According to r²SCAN with HSE06 band edges, the F_O defect in AlZnON [Pmc2_1] (Δμ from equilibrium with the host's decomposition products) has a midgap formation energy of 0.61 eV.